Computed values

Li4MgReO6 (C2); r²SCAN; electron mass 6° off the a-axis: 2.3 mₑ; conduction-band effective mass at 6° from the normal to the (001) plane: 7.2 mₑ; electron mass parallel to the b-axis: 22 mₑ
Cu2NiGeO4 (No. 10); r2SCAN+U; out-of-plane (⊥ ab) electron effective mass m*: 0.48 mₑ; electron mass parallel to the b-axis: 0.61 mₑ; effective mass of electrons along the crystallographic a axis: 0.72 mₑ
ZnMnGa4Se8 (P-4); r2SCAN+rVV10; in-plane (ab) electron effective mass: 0.26 mₑ; c-axis electron effective mass: 0.31 mₑ
NaPdUS3 (Cmcm); r²SCAN; effective mass of electrons along the crystallographic a axis: 3.0 mₑ; electron mass parallel to the b-axis: 8.3 mₑ; c-axis electron effective mass: 9.8 mₑ
Fe10OF19 (No. 38); r2SCAN+U; effective mass of electrons along the crystallographic a axis: 11 mₑ
FrCu2Cl6 (No. 12); r2SCAN+rVV10; effective mass of electrons along the crystallographic a axis: 0.59 mₑ
CsLiRe2O8 (No. 164); r²SCAN; in-plane (ab) electron effective mass: 7.3 mₑ; c-axis electron effective mass: 9.6 mₑ
Li3CeS3 (No. 148); r²SCAN; in-plane (ab) electron effective mass: 33 mₑ